Computed values

amorphous InGaZnO4 quenched at 3 K/ps, Zn atom (bonded to 4 O; 3.30 Å from the defect) at an O vacancy holding one H (charge -1; as H on metal; the missing O was bonded to 2 Ga and 2 Zn; nearest metals Zn at 1.3 Å, Zn at 1.6 Å, Ga at 2.3 Å, In at 2.8 Å and Ga at 3.2 Å); r2SCAN (remark: such values missed their lab check; a learned potential made the glass; it may ionize in a larger cell; metals trap two of the electrons, and in HSE06 such forms are almost never as stable as charge +1); quadrupole coupling C_Q of ⁶⁷Zn -14.3 MHz; field-gradient asymmetry η 0.68